Calculated properties

compound, space group, theory, magnetic moment [μB per atom]
ScMo2N3, R32, r2SCAN, 0.00
tetragonal Cs4PtSn9, #107, PBEsol, 0.00
cubic Co2Ni3, #213, r2SCAN, 1.18
orthorhombic CrO6Y2, #62, r2SCAN, 0.00